At the PET-MAD-S 1.6 (machine-learned potential) level, MgHg4Zn3Te8 (#156) shows a lowest Γ-point phonon frequency excluding acoustic modes (imaginary reported as negative) of 11.69 cm^-1. At the optPBE-vdW level, LaAu2GaO4 (#12) shows a conduction-band effective mass of 0.33 m_e. According to PBEsol, Sc4AuCu2Ga (#166) has a formation energy per atom of -0.52 eV atom⁻¹. According to MACE-MPA-0 (machine-learned potential), PdNi2B (#63) (under biaxial strain of -1% in the (001) plane) has an energy relative to the unstrained structure of 1.682 meV atom⁻¹ and a half-trace of the in-plane stress tensor (compression negative) of -2.546 GPa. At the PBEsol level, U2NiAgSn2 (#187) shows a calculated bandgap energy of 0.00 eV. According to r2SCAN, BiCrO3 (#161) (remark: not the ground state) has a crystallographic density Dx of 8.559 g/cc, a mean nearest-neighbour distance of 2.051 Å, a lattice constant a of 5.536 Å, a cell parameter along the c axis of 13.55 Å and a mean bond length between the Cr site and its 6 nearest neighbours of 2.001 Å. In the lab, BiCrO3 (perovskite, C2/c) shows a density of 8.715 g/cm³ (from unit-cell volume). According to rev-vdW-DF2, ZrNbPt2Pd4 (#123) has a DOS within ~0.2 eV of EF of 0.934 states/eV per atom. At the HSE06 level, USbBi (#129) (under biaxial strain of +2.4% in the (001) plane) shows a calculated bandgap energy of 0.00 eV. At the r2SCAN level, Y4PAsSb2 (#10) (lattice parameters set to Sc4PAsSb2 values) shows a calculated bandgap energy of 0.00 eV. According to BEEF-vdW, Zr8Rh (#139) has a formation energy per atom of -0.12 eV atom⁻¹. At the r2SCAN level, NbRuCoAl (Pmmm) (remark: without LO-TO splitting) shows a highest-frequency Γ mode without LO–TO splitting of 356 cm^-1. At the LAK level, Sr2CoCuP2 (#187) (remark: doubtful: it includes the strain energy of another functional's geometry) shows a formation energy per atom of -0.67 eV atom⁻¹.